Relaxed structures from a DFT study of a free-standing (001) film of 6 cation layers cut from polar orthorhombic (Pca21) Hf0.5Zr0.5O2; polar axis c, Hf and Zr in alternate planes, 1×2 cell, with 3 × (F⁻ added on the positive face and O replaced by F on the negative face) per 53 Å² cell

They can include metastable forms, forms that only their symmetry keeps from distorting, and reference structures, such as a clean host or a free molecule. Many lattices were held, and may come from another functional. Learned potentials proposed many of the starting structures, and made any amorphous part.

A film (6 F, 12 Hf, 45 O and 12 Zr atoms), relaxed in r2SCAN+rVV10:
75
Lattice="5.0381 0 0 -0.0032 10.4978 0 0 0 29.3" pbc="T T F"
F 2.031 4.004 6.99
O 1.712 1.028 7.172
F 1.841 6.696 7.239
O 4.807 8.791 7.755
F 4.792 3.304 7.93
Zr 2.833 2.34 8.116
O 4.219 5.856 8.213
Hf 0.968 5.095 8.427
Zr 3.399 7.62 8.416
Hf 0.713 10.395 8.483
O 4.052 0.887 8.758
O 2.255 9.184 9.395
O 2.354 3.873 9.522
O 1.744 1.403 9.697
O 1.881 6.487 9.685
O 0.064 4.523 10.334
O 4.252 7.319 10.415
O 0.064 9.873 10.531
Hf 3.269 0.237 10.708
Hf 3.377 5.437 10.82
Zr 1.073 8.087 10.953
Zr 1.005 2.838 11.061
O 4.21 1.968 11.255
O 2.6 9.256 12.047
O 2.471 4.053 12.103
O 1.997 1.254 12.216
O 2.114 6.626 12.183
O 4.522 5.896 12.774
O 0.286 8.593 12.903
O 0.314 3.299 13.089
Zr 3.504 2.45 13.286
Zr 3.569 7.684 13.345
Hf 1.239 5.117 13.512
Hf 1.232 10.321 13.554
O 4.437 0.677 13.733
O 2.668 9.14 14.626
O 2.196 1.369 14.746
O 2.796 3.928 14.655
O 2.311 6.51 14.709
O 4.69 7.222 15.328
O 0.435 4.573 15.421
O 0.475 9.847 15.573
Hf 3.685 0.197 15.791
Hf 3.721 5.451 15.932
Zr 1.418 8.039 16.016
Zr 1.42 2.84 16.082
O 4.604 1.983 16.245
O 2.82 4.045 17.216
O 2.478 6.628 17.244
O 3.014 9.252 17.172
O 2.384 1.251 17.284
O 4.881 5.917 17.814
O 0.681 8.59 17.964
O 0.667 3.305 18.144
Zr 3.886 2.448 18.335
Zr 3.955 7.719 18.409
Hf 1.532 5.115 18.614
Hf 1.641 10.299 18.65
O 4.843 0.666 18.778
O 3.143 3.94 19.738
O 2.697 6.524 19.706
O 3.085 9.127 19.724
O 2.625 1.37 19.811
O 0.104 7.122 20.395
O 0.776 4.591 20.586
O 0.831 9.769 20.677
Hf 4.15 0.277 20.887
Hf 3.955 5.513 20.995
Zr 1.865 2.828 21.117
Zr 1.895 7.966 21.067
O 0.13 1.961 21.219
O 2.898 6.722 22.205
F 3.3 9.411 22.176
F 2.833 1.415 22.301
F 3.142 4.064 22.31

A film (6 F, 12 Hf, 45 O and 12 Zr atoms), relaxed in r2SCAN+rVV10:
75
Lattice="5.0381 0 0 -0.0032 10.4978 0 0 0 29.3" pbc="T T F"
F 2.165 9.17 6.997
F 1.787 6.206 7.137
F 1.904 1.373 7.222
O 4.884 3.508 7.79
O 4.284 0.608 8.208
Zr 3.151 7.773 8.233
O 4.956 8.478 8.179
Zr 3.423 2.333 8.41
Hf 0.982 10.255 8.431
Hf 0.727 5.119 8.55
O 4.008 5.991 8.686
O 2.282 3.911 9.402
O 1.806 6.663 9.649
O 2.484 9.166 9.572
O 1.941 1.237 9.685
O 4.286 2.087 10.42
O 0.168 9.862 10.432
O 0.11 4.64 10.517
Hf 3.272 5.47 10.693
Hf 3.428 0.206 10.858
Zr 1.113 2.803 10.946
Zr 1.023 8.083 11.01
O 4.221 7.228 11.168
O 2.621 4.003 12.044
O 2.498 9.288 12.103
O 2.141 1.376 12.194
O 2.012 6.502 12.181
O 4.534 0.653 12.814
O 0.308 3.336 12.89
O 0.327 8.533 13.061
Zr 3.516 7.702 13.257
Zr 3.593 2.447 13.359
Hf 1.247 5.072 13.531
Hf 1.261 10.352 13.496
O 4.445 5.911 13.682
O 2.675 3.89 14.623
O 2.811 9.174 14.635
O 2.318 1.26 14.72
O 2.213 6.613 14.715
O 4.699 1.993 15.344
O 0.444 9.829 15.398
O 0.49 4.6 15.556
Hf 3.694 5.438 15.764
Hf 3.743 0.213 15.921
Zr 1.43 2.797 16.03
Zr 1.433 8.096 16.047
O 4.621 7.217 16.2
O 3.032 4.009 17.168
O 2.845 9.298 17.174
O 2.504 1.387 17.265
O 2.407 6.508 17.257
O 4.905 0.689 17.838
O 0.689 3.354 17.988
O 0.675 8.575 18.055
Zr 3.912 7.691 18.291
Zr 3.964 2.469 18.439
Hf 1.684 5.083 18.64
Hf 1.571 10.354 18.583
O 4.893 5.95 18.792
O 3.084 3.883 19.71
O 3.159 9.184 19.661
O 2.69 1.269 19.784
O 2.682 6.63 19.806
O 0.101 1.91 20.542
O 0.747 9.803 20.476
O 0.864 4.528 20.664
Hf 4.181 5.595 20.917
Hf 3.99 0.095 20.982
Zr 1.848 2.797 21.027
Zr 1.959 8.129 21.184
O 0.187 7.195 21.33
F 3.346 4.111 22.149
O 3.08 9.402 22.234
F 2.874 1.537 22.303
F 2.848 6.58 22.3

A film (6 F, 12 Hf, 45 O and 12 Zr atoms), relaxed in r2SCAN+rVV10:
75
Lattice="5.0381 0 0 -0.0032 10.4978 0 0 0 29.7" pbc="T T F"
F 2.168 9.161 6.976
F 1.79 6.194 7.114
F 1.907 1.364 7.209
O 4.887 3.498 7.769
O 4.285 0.597 8.201
Zr 3.154 7.763 8.213
O 4.959 8.469 8.162
Zr 3.428 2.325 8.395
Hf 0.986 10.245 8.415
Hf 0.731 5.108 8.53
O 4.012 5.982 8.667
O 2.285 3.902 9.383
O 1.81 6.654 9.628
O 2.487 9.156 9.553
O 1.943 1.228 9.671
O 4.289 2.079 10.404
O 0.172 9.852 10.417
O 0.113 4.63 10.498
Hf 3.277 5.461 10.674
Hf 3.433 0.197 10.84
Zr 1.116 2.793 10.929
Zr 1.029 8.073 10.991
O 4.226 7.221 11.149
O 2.623 3.993 12.025
O 2.503 9.278 12.082
O 2.145 1.367 12.18
O 2.015 6.492 12.159
O 4.536 0.643 12.797
O 0.309 3.324 12.87
O 0.334 8.522 13.05
Zr 3.523 7.692 13.238
Zr 3.596 2.436 13.344
Hf 1.248 5.062 13.508
Hf 1.267 10.345 13.478
O 4.444 5.894 13.652
O 2.672 3.878 14.604
O 2.813 9.168 14.609
O 2.319 1.254 14.713
O 2.214 6.6 14.687
O 4.702 1.986 15.329
O 0.446 9.831 15.381
O 0.488 4.591 15.539
Hf 3.69 5.421 15.74
Hf 3.749 0.213 15.908
Zr 1.427 2.794 16.023
Zr 1.431 8.087 16.009
O 4.617 7.207 16.153
O 2.846 9.287 17.134
O 3.013 4.005 17.151
O 2.403 6.501 17.225
O 2.503 1.383 17.274
O 4.885 0.67 17.855
O 0.668 3.344 17.978
O 0.671 8.57 17.999
Zr 3.919 7.664 18.241
Zr 3.947 2.473 18.481
Hf 1.583 10.343 18.527
Hf 1.679 5.075 18.609
O 4.877 5.94 18.75
O 3.173 9.147 19.603
O 3.059 3.909 19.701
O 2.617 1.25 19.849
O 2.66 6.634 19.786
O 0.78 9.763 20.4
O 5.002 1.918 20.451
O 0.824 4.547 20.631
Hf 4.047 0.033 20.837
Hf 4.146 5.591 20.894
Zr 1.716 2.808 21.04
Zr 1.958 8.129 21.167
O 0.186 7.213 21.278
F 3.385 4.101 22.114
O 3.048 9.542 22.163
F 2.863 6.618 22.297
F 1.853 1.899 22.724
